Simulation summary

nickelic oxide (R-3c) was studied in DFT (r2SCAN), where its volume equals 8.9 Å³ per atom.
Li14MnO8H (Cm) was studied in DFT (r2SCAN), where its density equals 2.08 g/cm³, its energy above competing phases equals 126 meV/atom and its cohesive energy equals 3.87 eV/atom.
Within DFT (r2SCAN), Ag7CmNbV7O8F32 (P1) is found to have a formation energy of -2.63 eV per atom.
Na3ScV2O8 (Pnnm) was studied in G0W0@r²SCAN, where its least direct gap by G0W0 from r2SCAN equals 5.85 eV and its excess of the least direct gap over the band gap by G0W0 from r2SCAN equals 0.00 eV.
Sr6P3N (R-3) was studied in r²SCAN+rVV10, where its formation energy equals -1.12 eV per atom.
LaRuOsSi2 (P4/nmm) was studied in DFT (r2SCAN), where its net magnetic moment equals 0.00 μB per atom.
Within the study of doping limits (r²SCAN+rVV10, against HSE06's band edges), NaSr4GaAs2Te3 (P21/c) is found to have a p-type doping limit above the valence-band top of 0.60 eV and a n-type doping limit below the conduction-band bottom of 0.62 eV.
Sr4La2Fe2Ga2O13 (Cmmm) was studied in r²SCAN+U, where its volume equals 13.4 Å³ per atom.
Cs2B4C5N3 (R-3m) was studied in r²SCAN+rVV10, where its density equals 2.68 g/cm³, its energy above competing phases equals 33 meV/atom, its cohesive energy equals 6.36 eV/atom and its states at Fermi level equals 0.15 per eV per atom.
Within DFT (r2SCAN), AlP (R-3) is found to have a density of 2.07 g/cm³ and a cohesive energy of 4.07 eV/atom. When AlP (F-43m) is measured, the density is 2.38 g/cm³ (298 K). When AlP (zincblende, F-43m) is measured, the cohesive energy is 198 kcal/mol.
Ca2SbN3(10-1) (C2/m) was studied in the study of adsorption in HSE06+D4 (starting from r²SCAN+rVV10's structures), where its adsorption energy of O by HSE06+D4 equals 0.69 eV, its adsorption energy of S by HSE06+D4 equals -1.21 eV and its adsorption energy of O less that of S by HSE06+D4 equals 1.90 eV.
Within DFT (r2SCAN), AgCu2O4 (C2/m) is found to have a volume of 11.6 Å³ per atom.
In2SeS2 (P-3m1) was studied in hybrid DFT (HSE06), where its calculated band gap equals 1.00 eV.
Mg5Zn2O7 (Pmmn) was studied in a search for surface states (r²SCAN) (remark: may differ on a face or cut of like energy), where its calculated gap at the face equals 2.73 eV.
Within optB86b-vdW, LiSbO2 (C2/c) is found to have a volume of 15.2 Å³ per atom.
BSCl(100) (Pnma) was studied in r²SCAN+rVV10, where its ionization potential equals 6.81 eV.
La3Bi2Se3 (I4/mmm) was studied in r²SCAN+rVV10, where its density equals 7.46 g/cm³, its energy above competing phases equals 38 meV/atom, its cohesive energy equals 5.02 eV/atom and its states at Fermi level equals 0.20 per eV per atom.
Zn5Te4Se (I-4) was studied in HSEsol, where its net magnetic moment equals 0.00 μB per atom.
MoFeSi (Pnma) was studied in r²SCAN+rVV10, where its largest atomic moment equals 2.40 μB, its magnetisation equals 0.00 T, its size of the spin polarisation at Fermi level equals 0.00 % and its lead of parallel spins over the best other order equals -32 meV per magnetic atom.
geversite (platinum diantimonide) was studied in hybrid DFT (HSE06), where its calculated least direct gap equals 0.32 eV and its calculated band gap with spin-orbit coupling equals 0.12 eV. In the lab, it shows a smallest direct gap of 0.4 eV and a band gap of 0.11 eV (single crystal, thermal gap, from intrinsic region 120-300 K, resistivity vs temperature).
Ba3Si2O5Br4 (P4212) was studied in DFT (r2SCAN), where its volume equals 26.2 Å³ per atom.
SrGeTeO6 (P312) was studied in DFT (r2SCAN), where its density equals 5.24 g/cm³, its energy above competing phases equals -58 meV/atom and its cohesive energy equals 4.75 eV/atom.
ZrCo4Si2 (P42/mnm) was studied in DFT (r2SCAN), where its largest atomic moment equals 1.55 μB, its magnetisation equals 0.77 T, its size of the spin polarisation at Fermi level equals 23 % and its lead of parallel spins over the best other order equals 19.4 meV per magnetic atom.
Within DFT (r2SCAN), VMo2B4 (Immm) is found to have a density of 7.34 g/cm³, an energy above competing phases of 24 meV/atom, a cohesive energy of 6.42 eV/atom and a states at Fermi level of 0.34 per eV per atom.